Calculations on the aqueous cleavage of the Ga-As bond of Ga(OH)2(H2O)-AsH2 (a cluster model of GaAs) by water (6 further explicit waters, in pure water, hydrolysis) with ωB97M-V/SMD//B3LYP-D4 (remark: this method missed its lab check; in ωB97M-V/SMD it lies below a neighboring minimum, so is no barrier from that side; includes the metal's uptake of water; the metal may hold too few waters) yield a G(TS2) − G(separated reactants) for the Ga–As bond-breaking step at 25 °C of 3.3 kJ/mol.

Calculations on a V_O + NH complex near the a-Al2O3/a-InGaZnO4 interface (2.0 Å into the a-Al2O3 from interface 1) with r²SCAN (remark: one site in one model; not checked against measurements) yield a NH binding energy (positive = bound) vs. the free radical, charge state +1 before and after of 4.09 eV and a NH binding energy (positive = bound) vs. the free radical, charge state 0 before and after of 5.38 eV.

Calculations on Mg on Si's site next to S on O's site in alpha-quartz SiO2 (P3221) (charge -2, atom: S with 1 Si at 2.00 Å and 1 Mg at 2.37 Å, part of the defect) with PBEsol ΔSCF on r2SCAN geometries (remark: such values missed their lab check, which had only other elements) yield a S 2p XPS chemical shift vs. S on the O site (q = 0) of -3.18 eV.

Calculations on a Ge atom (bonded to 2 Si at 2.42 to 2.53 Å and 1 Ge at 2.47 Å; 2.0 Å from the defect's centre; 6.3 Å into the Si0.75Ge0.25 from the interface) at a Si vacancy (charge 0; 4.5 Å into the Si0.75Ge0.25 from the interface) in a stack of SiO2/Si0.75Ge0.25(110) strained to Si with PBEsol ΔSCF on HSE06 geometries (remark: atoms' shifts narrowly missed their lab check; one small model of the interface) yield a Ge 2p binding energy shift with respect to the same atom without the defect of -0.03 eV, an initial-state component of the Ge 2p CLS vs. the same atom in the defect-free cell of 0.15 eV and a final-state contribution to the Ge 2p core-level shift relative to the same atom without the defect of -0.18 eV.

Calculations on an O atom (neighbours Zn at 2.05 Å (which has 4 O), Zn at 2.07 Å (4 O), In at 2.15 Å (4 O), In at 2.17 Å (5 O); 2.92 Å from the defect) at an O vacancy (charge +1; the missing O was bonded to 3 In and 1 Ga; nearest metals In at 2.4 Å, In at 2.4 Å, In at 2.6 Å, Ga at 2.9 Å and Zn at 3.1 Å) in a-InGaZnO (In:Ga:Zn = 1:2:1) with r²SCAN (remark: a learned potential made the glass; it may ionize in a larger cell; this form is never the stable one in HSE06) yield a s-orbital spin population in the atom's PAW sphere of 0.011 electrons and an on-site p spin magnetisation within the PAW radius of 0.068 electrons.

Calculations on bis(ethylcyclopentadienyl)ruthenium adsorbed on a full inhibitor layer of (dimethylamino)trimethylsilane (bound by SiMe3(NMe2) + H* → SiC3H9* + C2H7N; 3.9 per nm²), less one molecule per cell, on amorphous Ta2O5 with 4.7 OH per nm² (1.27 nm² cell) with transition-state theory on HSE06-D3(BJ)//r2SCAN+rVV10 (remark: not checked against measurements; crowded by its periodic images; one patch of a glass that a learned potential made; the slab has a lower form; with estimated vibrations) yield a kB T² d ln k_des/dT for molecular desorption at 250 °C of 0.68 eV, a common logarithm of k_des in s⁻¹ for the molecularly adsorbed species leaving intact at 150 °C of 10.1, a common logarithm of k_des in s⁻¹ for the molecularly adsorbed species leaving intact at 250 °C of 11.7 and a common logarithm of k_des in s⁻¹ for the molecularly adsorbed species leaving intact at 350 °C of 12.7.

Calculations on silicon-site tantalum in WSi2 (No. 139) (element-rich limits at μi = μi(pure element) or where a vacancy formation energy reaches zero, other compounds neglected) with r²SCAN (remark: not checked against measurements; may not be converged with the cell's size) yield a dissolution energy of Ta from bulk Ta (W-rich) of 2.11 eV and a dissolution energy of Ta from bulk Ta (Si-rich) of 2.58 eV.

Calculations on an aluminum interstitial in cubic BAs (No. 216) with r2SCAN with HSE06 band edges (remark: a lower state may be missing) yield a 0–0 transition energy for hole capture starting from charge state +1 of 0.95 eV, a reorganisation energy λ for hole capture by a centre of charge +1 of 0.04 eV and an emission linewidth at 300 K for hole capture by the +1 charge state of 0.11 eV.

With HSE06+rVV10 on r2SCAN+rVV10 geometries, we obtain for Ir single atom + V_S(top) in free-standing 1T-HfS2 monolayer (remark: the same calculation in r2SCAN+rVV10 missed its lab check) a −ΔE_ads at the most stable site, relative to the free atom of 6.49 eV, an energy at the penetration transition state, referenced to the free atom of -4.77 eV, an energy at the most stable site relative to an adatom on the pristine sheet of -1.71 eV and a saddle-point energy for permeation through the sheet, relative to an adatom on the pristine sheet of 0.01 eV.

Calculations on a molybdenum interstitial in monoclinic HfO2 (total magnetic moment 1 μB for q = -3 and 0 μB for q = -4) with DD-r2SCAN + one-dimensional multiphonon theory with HSE06 coupling (remark: one charge is never the lowest (negative U); the repulsion is overstated; such values missed their lab check badly, and real capture can be far faster) yield an electron capture cross section by direct multiphonon emission at 300 K for the defect in charge state -3 of 1.7e-22 cm².

With BEEF-vdW on rev-vdW-DF2 geometries, we obtain for an ordered monolayer of the carboxylic acid C11H5F17O2 (R-COOH → RCOO* + H*, R = 1H,1H,2H,2H-perfluorodecyl, H* on a surface anion) on adsorbate-free α-Al2O3(0001) (remark: this kind of calculation missed its lab check; at one density or more, includes a rearrangement of the surface; at one density or more, a surface atom has sunk, which raises the work function, and another form may be as low) an optimal packing density among 2.04, 2.56 and 3.41 (lowest energy per molecule) of 2.04 molecules/nm².

With LAK + Boltzmann transport with a constant mean free path, we obtain for ScZn12 (No. 139) (at the r2SCAN equilibrium geometry) (remark: not checked against measurements) a transverse ordinary magnetoresistance Δρ/ρ0 (three-axis mean, B × mean free path = 100 T·nm) of 2.9 %, a transverse ordinary magnetoresistance Δρ/ρ0 (three-axis mean, B × mean free path = 1000 T·nm) of 72 %, a longitudinal Lorentz-force magnetoresistance Δρ/ρ0 (three-axis mean, B × mean free path = 100 T nm) of 1.8 % and a longitudinal Lorentz-force magnetoresistance Δρ/ρ0 (three-axis mean, B × mean free path = 1000 T nm) of 32 %.

Calculations on the reaction TiNCl* → TiCl* + N* on N/Ti-terminated TiN(100) with harmonic transition-state theory on RPBE//rev-vdW-DF2 yield a log10 kf(200 °C) in s⁻¹ of -22.1, a log10 kf(300 °C) in s⁻¹ of -16.0, a log10 kf(400 °C) in s⁻¹ of -11.7 and a log₁₀(k_−1/s⁻¹), reverse step, per site with θ = 1 for each reacting adsorbate, T = 300 °C of 11.2.

Calculations on dissociation of adsorbed SiC into C* and Si* on Ir(211) with optB88-vdW//rev-vdW-DF2 (remark: the same calculation in rev-vdW-DF2 missed its lab check) yield an Ea from the adsorbed reactant of 0.31 eV.

With transition-state theory on r2SCAN+rVV10, we obtain for tetrakis(dimethylamido)hafnium adsorbed on a full inhibitor layer of aniline (bound by aniline + OH* → C6H6N* + H2O; 4.2 per nm²), less one molecule per cell, on OH-covered Cu2O(100) (5.6 bridging OH per nm²), a model for native Cu oxide (1.43 nm² surface unit cell) (remark: not checked against measurements; with estimated vibrations) a kB T² d ln k_des/dT for molecular desorption at 250 °C of 0.81 eV, a log10 of the prefactor of molecular desorption in s⁻¹ at 250 °C of 19.1, a common logarithm of k_des in s⁻¹ for the molecularly adsorbed species leaving intact at 150 °C of 9.4, a common logarithm of k_des in s⁻¹ for the molecularly adsorbed species leaving intact at 250 °C of 11.3 and a common logarithm of k_des in s⁻¹ for the molecularly adsorbed species leaving intact at 350 °C of 12.5.

Calculations on the gas-phase reaction Al(CH2CHCH2)(CH3)2 → Al(CH3)2 + CH2CHCH2 with a collision-limit estimate on r2SCAN-D4//PBE0-D3(BJ) with Lindemann falloff (remark: not checked against measurements) yield a log10 of an upper bound on the rate constant in s⁻¹ at 300 °C, in 100 Pa of N2 of -5.4.

With scalar-relativistic r2SCAN, we obtain for an isolated pair of neutral Ni and Te atoms (lowest electronic state found, positive if the Te end is positive) a permanent dipole moment (PDM) at R = 0.3 Å of -1.57 D, a permanent dipole moment (PDM) at R = 0.35 Å of 1.49 D, a permanent dipole moment (PDM) at R = 0.4 Å of 0.86 D, a permanent dipole moment (PDM) at R = 0.45 Å of -1.07 D, a permanent dipole moment (PDM) at R = 0.5 Å of -0.93 D and a permanent dipole moment (PDM) at R = 0.6 Å of -1.60 D.

With HSE06 (relaxed in HSE06), we obtain for fluorine substituting for oxygen in amorphous indium gallium zinc oxide (In:Ga:Zn = 2:1:3) (averaged over sites, EF = CBM, ½F2 and ½O2 references) (remark: a learned potential made the glass; not checked against measurements) an E^f (q = +1) of -1.16 eV.

Calculations on the reaction B-O + HF → B-F + H-O of one molecule with one B-O bond in borosilicate glass with an atomic ratio B:Si = 4:15 (modeled as Si30B8O72) (at one 1.37 Å bond picked for a low transition state, with the attacked B bonded to 3 O, and the leaving O to 1 B and 1 Si at an angle of 124° to the bond, with the molecule beside it, before it reacts) with r2SCAN+rVV10 (remark: the glass is a bond-switching model) yield a d(B–O) between the attacked and leaving atoms of 1.38 Å, a separation between the B under attack and the incoming molecule's F of 2.77 Å, a distance between the attacking molecule's fluorine and the transferring hydrogen of 0.95 Å and an O(leaving)–H(transferred) distance of 2.92 Å.

With rev-vdW-DF2, we obtain for the adsorbate cyclo[CCCH2CHCHCCHCH] on an IrAl(110) slab with Al and Ir both in the terminating layer a net Bader charge of the adsorbate of -1.02 e, a work function shift on adsorption at 1 adsorbate per 1.02 nm² of -1.02 eV and a largest harmonic frequency of the adsorbed species of 3057 cm^-1.

With transition-state theory on optB88-vdW//r2SCAN+rVV10, we obtain for the reaction Mo(NtBu)2(NMe2)2 → C12H29MoN4* + H* (by C-H scission; Mo(NtBu)2(NMe2)2 = bis(tert-butylimido)bis(dimethylamido)molybdenum) on bare (0001) face of ruthenium (1.57 nm² supercell, gas pressure 10 Pa) (remark: r2SCAN+rVV10 missed its lab check on sticking probabilities; with estimated vibrations) a base-10 logarithm of the per-site net rate in s⁻¹ at 150 °C, assuming no competing reactions of 4.2, a base-10 logarithm of the per-site net rate in s⁻¹ at 250 °C, assuming no competing reactions of 4.1, a base-10 logarithm of the per-site net rate in s⁻¹ at 350 °C, assuming no competing reactions of 4.1 and a base-10 logarithm of the per-site net rate in s⁻¹ at 450 °C, assuming no competing reactions of 4.0.

With r2SCAN-D4//ωB97X-D3(BJ), we obtain for the gas-phase dissociative ionization e⁻ + AsMe2(NHMe) → AsMe2 + NHMe⁺ (rearranged) + 2 e⁻ (remark: not checked against measurements) a thermochemical reaction threshold ΔE(0 K) of 8.61 eV.

Calculations on one Mo atom on free-standing monolayer 1T-TiS2 with one S vacancy in the upper face with HSE06+rVV10 on r2SCAN+rVV10 geometries (remark: not checked against measurements; assumes that the spin changes freely) yield an Eb for penetration through the sheet, from the most stable site of 1.65 eV.

With r2SCAN+rVV10, we obtain for the ligand transfer O* + Hhfac → O-H* + hfac*, which hands hfac to a top Ti atom (originally bonded to 5 O) on unmodified anatase TiO2(101) (surface unit cell of 1.55 nm²) (remark: not checked against measurements) an adsorption energy of the reactant in the initial state, negative when bound of -1.12 eV, a reaction energy from the separated reactants to the product of -1.26 eV and a reaction energy (from the separated reactants to the product, in the surface's lowest form found) of -1.53 eV.

Calculations on an ordered alloy with Sc on 1 of 8 Al sites in AlN (P63mc) (wurtzite structure, neutral Al7ScN8 cell of symmetry P3m1, in shear on (10-10) along [-12-10], other stresses relaxed) with r²SCAN yield a strain energy at 1.4% shear strain of 0.7 meV atom⁻¹, a strain energy at 3.5% shear strain of 4.5 meV atom⁻¹, a strain energy at 7% shear strain of 17.7 meV atom⁻¹, a strain energy at 10.5% shear strain of 38.5 meV atom⁻¹, a strain energy at 14% shear strain of 65.4 meV atom⁻¹ and a strain energy at 17.5% shear strain of 96.3 meV atom⁻¹.

Calculations on wurtzite Zn0.67Mg0.33O with Sc on 4.17% of the cation sites and compensating vacancies on 2.08% of the cation sites (stress-free, one quasi-random Zn29Mg16Sc2O48 cell, single domain) with r²SCAN (remark: the same calculation in r2SCAN+rVV10 missed its lab check; functionals disagree widely) yield a piezo coefficient d33 of 24.7 pm/V and an effective d33,f of a film clamped by its substrate, along c of 12.57 pm/V.

With ωB97X-D3(BJ), we obtain for an intermediate of the gas-phase ligand exchange Rh(Me-amd)(CO)2 + BH3 → RhH(CO)2 + BH2N(C(CH3)(NCH3))(CH3) (singlet, with both the old and the new bonds; Me-amd: N,N'-dimethylacetamidinate) an entropy relative to the separated reactants at 298 K and 1 bar of -181.2 J/(mol K), a Rh–B bond length (additional bond between the reactants) of 2.24 Å, a Rh-B Mayer bond order (extra bond between the reactants) of 0.22, a Rh–H bond length (additional bond between the reactants) of 1.88 Å, a Rh-H Mayer bond order (extra bond between the reactants) of 0.27 and a Hirshfeld fragment charge (first reactant) of 0.26 e.

Calculations on BaAlGe (No. 187) (at the r2SCAN equilibrium geometry) with GGA-PBEsol (remark: the lattice has imaginary phonons at 295 K in one or more functionals) yield a ⟨vF⟩ of 5.00 ×10⁵ m/s.

With r²SCAN, we obtain for chlorine on the aluminum sublattice at the (113)[1-10] symmetric tilt CSL boundary (Σ = 11) in the L1_2 phase of Al3Sc (energetically preferred site, 1.11 nm² of boundary area per solute atom) a shortest Cl-Sc distance from the solute of 2.51 Å, a shortest Cl-Al distance from the solute of 3.08 Å, a Cl solute charge from Bader analysis of -0.93 e and a V_Voronoi of the Cl solute of 19.5 Å3.

Calculations on [Zr(CH4N2O)(OH)4(H2O)](aq) (distorted octahedral, singlet, ligand bound by 1 carbonyl O; ligand, in any protonation state: urea) with B3LYP-D4/C-PCM with no outer waters yield a bond length from Zr to the ligand's carbonyl O of 2.290 Å, a d_min(Zr–OH) of 2.029 Å, a longest Zr–O(hydroxide) bond length of 2.043 Å and a d(Zr–OH2) of 2.372 Å.

With PBEsol (partly with r2SCAN force constants) + T-matrix and Boltzmann transport, we obtain for indium-site cadmium in InP (charge state -1, free-carrier scattering neglected, defect concentration 1 × 10²⁰ cm⁻³) (remark: the same calculation in r2SCAN missed its lab check on dopants that give free carriers; the defect's scattering is probably a little low) a mean phonon relaxation rate due to defect scattering at 0.5 THz of 0.0076 ns⁻¹, a mean phonon relaxation rate due to defect scattering at 1 THz of 0.22 ns⁻¹, a mean phonon relaxation rate due to defect scattering at 1.5 THz of 6.1 ns⁻¹, a mean phonon relaxation rate due to defect scattering at 2 THz of 17 ns⁻¹ and a mean phonon relaxation rate due to defect scattering at 3 THz of 1.0 ns⁻¹.

With transition-state theory with Eckart tunneling on ωB97M-V//ωB97X-D3(BJ), we obtain for the homogeneous gas-phase silylation step NbF5 + SiH2Cl2 → Nb(SiHCl2)F4 + HF (remark: not checked against measurements) a decadic logarithm of the fraction of reactive collisions in the infinite-pressure limit at 100 °C of -29.2, a decadic logarithm of the fraction of reactive collisions in the infinite-pressure limit at 200 °C of -24.1, a decadic logarithm of the fraction of reactive collisions in the infinite-pressure limit at 300 °C of -20.7 and a decadic logarithm of the fraction of reactive collisions in the infinite-pressure limit at 400 °C of -18.3.